rhombohedral Li7SbO6 (R3, rhombohedral), under +3.6% shear between [1-100] and [11-20]; RPBE; energy relative to the unstrained cell: 2.010 meV/atom; shear stress: 1.639 GPa
cubic CdHg3Se4 (P-43m, cubic), -1.5% (001) biaxial strain; Stillinger-Weber (force field); energy relative to the unstrained cell: 2.833 meV/atom; mean in-plane stress, positive in tension: -1.091 GPa
cubic Sn3Sb2 (Pn-3m, cubic), +1% (001) biaxial strain; DFT (PBE); energy relative to the unstrained cell: 0.234 meV/atom; mean in-plane stress, positive in tension: 0.168 GPa
orthorhombic PtNiSi2 (Pmn2_1, orthorhombic), -3% biaxial strain parallel to (001), zero out-of-plane strain; PET-MAD-S 1.6 (machine-learned potential); energy relative to the unstrained cell: 31.57 meV/atom; mean in-plane stress, positive in tension: -13.45 GPa